We ran rev-vdW-DF2 on a parallel bilayer of MoS2 sliding from AbA BcB to AbA CaC stacking (at +1% biaxial strain, sites lettered from the bottom, anions in capitals) (remark: not checked against measurements) and found that its maximum interfacial shear stress between the sliding layers is 525 MPa.